Within GGA-PBEsol, FeRh4ZnCd2 (P4/mmm, no. 123) (remark: not the ground state; without LO-TO splitting) is found to have a highest optical phonon frequency at Γ of 242 cm⁻¹.

Within r2SCAN+D3(BJ), C6H9N5Pd (P-1) (at 8 GPa) is found to have a first-shell H bond distance (max.) of 1.088 Å and a relative volume change of -20.08 %.